First-principles data

Calculations on neutral S_{Sn} in a sheet of ZrSnS4 (supercell size: 36 atoms) with DFT-HSE06 (remark: doubtful) yield an electron affinity of 5.22 eV. Calculations on an atomically thin sheet of HfPtS3Se (Pm) (1 monolayer) with rVV10 (remark: doubtful) yield an electron affinity of 5.41 eV. Calculations on the (001) surface plane of In2ZrCl6 (C2/m) (5.7 Å thick film) with DFT-HSE06 yield an electron affinity of 3.71 eV. With DFT-PBEsol, we obtain for the (101) surface plane of K2MnCl4Br2 (I4/mmm) (17.0 Å thick film) an electron affinity of 5.39 eV. With vdW-DF3-opt2, we obtain for the (11-20) surface plane of Cd5S2Se3 (R3m) (4.2 Å thick film) an electron affinity of 4.15 eV. Calculations on a (11-20) film of HgZn2S3 (about 8 Å thick (on the ordered crystal's own axes), with Te for the outermost S) with PBEsol+D3(BJ) yield an electron affinity of 3.91 eV. Calculations on the (110) surface plane of Rb4GaI5 (I4) (15.9 Å thick film) with DFT-HSE06 yield an electron affinity of 1.09 eV. Calculations on an atomically thin sheet of Po3Bi2 (R-3m) (3L) with r²SCAN+D3(BJ) yield an electron affinity of 4.54 eV.